Calculated properties

Within r2SCAN+D3(BJ)-ATM, Ga2ZnAgLa (space group I-4m2) is found to have an electronic DOS in a window of about ±0.2 eV centered on the Fermi energy of 0.357 states/eV per atom.

Within rVV10, GeNb3C3Sn (space group Pmm2) (+0.5% biaxial strain in the (001) plane) is found to have an electronic DOS in a window of about ±0.2 eV centered on the Fermi energy of 0.501 states/eV per atom, a strain energy Es of 0.294 meV/atom and a mean in-plane stress σ∥ (positive = tensile) of 0.608 GPa.

Sc4NS3 (space group Cmmm) (on the lattice of Sc4BS3) was studied in r2SCAN+rVV10, where its electronic DOS in a window of about ±0.2 eV centered on the Fermi energy equals 0.396 states/eV per atom.

CoW (space group Pm-3m) (on the lattice of CoFe) was studied in PBEsol, where its electronic DOS in a window of about ±0.2 eV centered on the Fermi energy equals 1.423 states/eV per atom and its highest spin magnetic moment among all atomic sites equals 0.000 μB.

Within BEEF-vdW, Al3Cu (space group C2/m) is found to have an electronic DOS in a window of about ±0.2 eV centered on the Fermi energy of 0.352 states/eV per atom and a Fermi velocity averaged over the Fermi surface of 11.11 10⁵ m/s.

AuNb2C (space group R-3m) (+1.5% biaxial strain in the (10-10) plane) was studied in AM05, where its electronic DOS in a window of about ±0.2 eV centered on the Fermi energy equals 0.503 states/eV per atom and its Fermi velocity averaged over the Fermi surface equals 4.670 10⁵ m/s.

Within HSE06, MgScZnSn (space group F-43m) is found to have an electronic DOS in a window of about ±0.2 eV centered on the Fermi energy of 0.626 states/eV per atom and a Fermi velocity averaged over the Fermi surface of 6.162 10⁵ m/s.

Within r²SCAN, CaCuIn5 (space group P4/mmm) is found to have an electronic DOS in a window of about ±0.2 eV centered on the Fermi energy of 0.390 states/eV per atom.

ZnPdSr (space group P-6m2) was studied in HSE06, where its electronic DOS in a window of about ±0.2 eV centered on the Fermi energy equals 0.387 states/eV per atom, its Fermi velocity averaged over the Fermi surface equals 7.476 10⁵ m/s, its shear modulus (VRH average) equals 18.68 GPa, its isotropic Young's modulus in the Voigt–Reuss–Hill (VRH) scheme equals 49.60 GPa, its elastic tensor component C11 equals 86.52 GPa and its elastic tensor component C12 equals 54.97 GPa.

Within PBEsol, Al3Ni5 (space group Cmmm) (+2% biaxial strain in the (010) plane) is found to have an electronic DOS in a window of about ±0.2 eV centered on the Fermi energy of 0.473 states/eV per atom, a strain energy Es of 6.733 meV/atom and a mean in-plane stress σ∥ (positive = tensile) of 4.457 GPa.

Within r²SCAN, InGa3AsBi3 (space group R3m) (on the lattice of InGa3AsSb3) is found to have an electronic DOS in a window of about ±0.2 eV centered on the Fermi energy of 0.093 states/eV per atom.

Within r2SCAN+rVV10, 1T-niobium(IV) telluride (space group P-3m1) (+2.25% uniaxial strain along [11-20]) is found to have an electronic DOS in a window of about ±0.2 eV centered on the Fermi energy of 0.648 states/eV per atom, a Fermi velocity averaged over the Fermi surface of 4.400 10⁵ m/s, a strain energy Es of 4.050 meV/atom and a stress along the uniaxial loading direction (positive for tension) of 2.088 GPa.

Within SG4, Zr3Zn (space group P63/mmc) (on the lattice of MgZr3) (remark: doubtful: the average over energy may be far from the value at the Fermi level itself, and can even change the other way) is found to have an electronic DOS in a window of about ±0.2 eV centered on the Fermi energy of 1.315 states/eV per atom.

SnInCu (space group Ima2) was studied in r2SCAN+rVV10, where its electronic DOS in a window of about ±0.2 eV centered on the Fermi energy equals 0.355 states/eV per atom.

Within optB88-vdW, VFeRhPt (space group Pmmm) (+1% uniaxial strain along [001], other dimensions held) (remark: doubtful) is found to have an electronic DOS in a window of about ±0.2 eV centered on the Fermi energy of 0.569 states/eV per atom, a Fermi velocity averaged over the Fermi surface of 3.562 10⁵ m/s, a degree of spin polarisation around EF of -70.59 % and a highest spin magnetic moment among all atomic sites of 2.717 μB.

Pd3In (space group Pm-3m) (+1.5% biaxial strain in the (111) plane) was studied in r²SCAN, where its electronic DOS in a window of about ±0.2 eV centered on the Fermi energy equals 0.742 states/eV per atom, its Fermi velocity averaged over the Fermi surface equals 3.799 10⁵ m/s, its strain energy Es equals 5.477 meV/atom and its mean in-plane stress σ∥ (positive = tensile) equals 3.504 GPa.